Calculated properties

At the BLYP level, Cu3Co3MnNb [P-4m2, no. 115] (remark: doubtful) shows a density of states N(E) averaged over approximately EF ± 0.2 eV of 0.465 states/eV per atom and a spin polarisation near the Fermi level of -33.36 %.
According to PET-OMat-S (machine-learned potential), NiIr2PtSi4 [Pm, no. 6] (remark: without LO-TO splitting) has an ω_max(Γ) of 442 1/cm.
According to DFT-PBEsol, ScIn3N4 [Cm] (+2.4% biaxial strain in the (001) plane) has a distance from Sc to its farthest first-shell neighbor of 2.119 Å and a lattice strain Δd/d0 of the (001) planes of -2.489 %.
According to revPBE, an atomically thin sheet of Ti2ZrHf2S10 (uniaxial ΔL/L0 = +1% along the in-plane direction orthogonal to a shortest lattice vector) (remark: doubtful) has an electron effective mass of 0.53 m0.
According to MACE-MPA-0 (machine-learned potential), SSi3O8 [C2, no. 5] has a lowest optical phonon frequency at Γ (imaginary shown as negative) of -108.2 1/cm.
According to DFT-r2SCAN, AlFeLa2O6 [P4/mmm, no. 123] has a calculated band gap Eg of 0.28 eV.
At the PET-OMat-S (machine-learned potential) level, TaHfC2 [P-4m2, no. 115] shows an elastic tensor component C44 of 74.21 GPa, a ν_VRH of 0.354, a polycrystalline longitudinal sound velocity of 5.019 km/s, a transverse elastic wave velocity in the polycrystal of 2.385 km/s and a Debye temperature (elastic) of 324.1 K.
According to DFT-PBEsol, B4N3P [P-43m] (remark: without LO-TO splitting) has an ω_max(Γ) of 1161 1/cm.
According to DFT-PBEsol, Cd3Ga2O6 [R3m] has a lattice parameter a of 3.322 Å, a c-axis lattice parameter of 45.39 Å, a volumetric mass density of 6.578 g/cm³ and a mean NN distance of 2.063 Å.
According to DFT-PBEsol, BaSnZr2O6 [Pmm2] (+1% biaxial strain in the (001) plane, other dimensions held) has a calculated minimum vertical band gap of 2.896 eV.
At the DFT-PBE level, Zr2Hf2CN2 [R3m, no. 160] (remark: doubtful: it includes the strain energy of another functional's geometry) shows a ΔHf of -1.25 eV per atom.
At the PBE+D3(BJ) level, 1T-TiSe2 (under biaxial strain of -1% in the (0001) plane) shows a lowest optical phonon frequency at Γ (imaginary shown as negative) of 140.5 1/cm.
At the DFT-PBE level, Ta2LiKO6 [R3, no. 146] (under biaxial strain of -1.2% in the (0001) plane) shows a strain energy per atom of 2.112 meV atom⁻¹ and a mean biaxial stress (tension positive) of -1.866 GPa.
According to PET-OMat-S+D3(BJ) (machine-learned potential), 3R-MoS2 [R3m] has a lowest optical phonon frequency at Γ (imaginary shown as negative) of 284.4 1/cm.
At the PBE+U level, Mn2Te3O9 [P6_3/m, no. 176] shows a V/N of 17.0 Å³ per atom.
At the DFT-PBEsol level, TaAlMg2O6 [P4/mmm, no. 123] (remark: doubtful) shows a directional harmonic mean hole mass ⟨1/mh*⟩⁻¹ of 1.459 m0.